Calculated properties

Calculations on Hf₃TaTi₄ [P4/mmm] with MACE-MPA-0 (machine-learned potential) (remark: without LO-TO splitting) yield a highest zone-center phonon frequency of 216 cm-1.

With hybrid DFT (HSE06), we obtain for fct CoPt (ε_biax = -2.25% in the (001) plane) a calculated band gap of 0.00 eV. In experiments on unstrained CoPt (phase not stated), the band gap is 0 eV (metallic, no gap).